Computed values

LDA predicts that Al3 Fe1 Ti1 Zr1 (space group R3m) has a V/N of 15.1 Å³/atom.
PBE0 predicts that As3 Be4 Cs1 (space group P4/mmm) has a computed minimum direct band gap of 2.083 eV.